DFT results

When Ca₂VN₃ in #15 (carriers: holes) is calculated with HSE, the hole mass in HSE06 without spin-orbit coupling, in the lightest direction is 0.76 mₑ, the hole mass in HSE06 without spin-orbit coupling, in the heaviest direction is 2.89 mₑ, the assured density-of-states mass of the holes in HSE06 without spin-orbit coupling is 2.07 mₑ, the complexity factor of the holes in HSE06 without spin-orbit coupling is 2.2, the assured complexity factor of the holes in HSE06 without spin-orbit coupling is 2.0 and the least vertical distance from the holes' band to the next, near its edge, in HSE06 without spin-orbit coupling is 0.05 eV.

We ran HSE on ZrOTe in #129 (carriers: holes) and found that its hole mass in HSE06 without spin-orbit coupling, in the lightest direction is 0.32 mₑ, its hole mass in HSE06 without spin-orbit coupling, in the heaviest direction is 1.41 mₑ, its assured density-of-states mass of the holes in HSE06 without spin-orbit coupling is 2.63 mₑ, its complexity factor of the holes in HSE06 without spin-orbit coupling is 15.1, its assured complexity factor of the holes in HSE06 without spin-orbit coupling is 15.1 and its least vertical distance from the holes' band to the next, near its edge, in HSE06 without spin-orbit coupling is 0.00 eV.